Computed values

[r²SCAN] Pt4SiGe3 (Pm), +3% biaxial strain in the (100) plane: maximum first-shell bond length around platinum = 3.190 angstrom, strain along the (100) plane normal = -2.952 %
[LAK] lithia (Fm-3m), biaxial ε∥ = -2%, (111) plane (remark: doubtful: the cell isn't fully relaxed): lowest zone-centre optic mode frequency (negative when imaginary) = 444.3 cm^-1
[PBE] Cu2 O4 Sn1 Zn1 (P-3m1) (remark: doubtful: it includes the strain energy of another functional's geometry): formation energy from the elements = -0.73 eV atom⁻¹
[vdW-DF2] Cr1 Mo5 N8 Zr2 (P2/m): density of electronic states g(E) within roughly 0.4 eV on either side of the Fermi level = 0.544 states/eV per atom
[PBEsol] MgCo4O8 (R3m): total magnetic moment per atom = 0.46 μB/atom
[PBE+U] NaVCr3O8 (Cm): formation energy from the elements = -2.20 eV atom⁻¹
[PBEsol] Sr2CaO3 (P-3m1) (remark: without LO-TO splitting): ω_max(Γ) = 466 cm^-1
[LDA] cubic indium(III) phosphide (F-43m), uniaxial [110] strain of +1.5%, laterally clamped: hole effective mass (harmonic mean over directions) = 0.104 m₀, total energy per atom referenced to zero strain = 1.744 meV per atom, stress along the uniaxial loading direction (positive for tension) = 1.826 GPa [lab value: unstrained InP (sphalerite, F-43m): hole mass 0.4 m_e]
[MACE-MPA-0 (machine-learned potential)] CaGaSnH (P3m1) (remark: without LO-TO splitting): ω_max(Γ) = 1198 cm^-1
[PET-OMat-S (machine-learned potential)] Ge1 Ni2 Pt2 Si3 (Pm): volume per atom = 14.2 Å³ per atom
[WC] Hf1 O4 Sn1 (P-4m2): calculated minimum direct band gap = 2.023 eV
[LDA] Cd1 S2 Sn1 (P4/mmm): bulk modulus = 76 GPa
[r²SCAN] KBBF (KBe2BO3F2), biaxial ε∥ = -2.25%, (0001) plane: CBM effective mass = 0.59 m₀
[PBEsol] Ir2 Mn5 Mo1 (Amm2): density of electronic states g(E) within roughly 0.2 eV on either side of the Fermi level = 1.119 states/eV per atom
[PBEsol] Ag1 Al1 S1 Se1 (I212121) (remark: without LO-TO splitting): ω_max(Γ) = 421 cm^-1
[SevenNet-l3i5 (machine-learned potential)] InAg7O4 (P2/m): shear modulus (VRH average) = 3.92 GPa, Hill-averaged Young's modulus = 11.37 GPa